r2SCAN+rVV10 run on amorphous Al2O3 with 7.2 OH groups/nm², Ru atom (in a molecule with no bond to the surface; bonded to 7 C) of intact adsorbed tricarbonyl(2,3-dimethylbutadiene)ruthenium, areal coverage of 0.90 per square nanometer (remark: one small patch, and a learned potential made the glass; the surface is metastable, as it has a lower form) finished: shortest Ru–C bond = 1.90 Å, longest Ru–C bond length = 2.24 Å, height above the topmost non-hydrogen atom of the adsorbate-free surface = 1.7 Å
r2SCAN+rVV10 run on hydroxylated monoclinic ZrO2(-111), with 4.5 bridging OH per nm², Ru atom (bonded to 8 C) of intact adsorbed RuCpEt(CO)2, coverage 0.75 per nm² finished: shortest Ru–C bond = 1.83 Å, longest Ru–C bond length = 2.29 Å, height above the topmost non-hydrogen atom of the adsorbate-free surface = 2.7 Å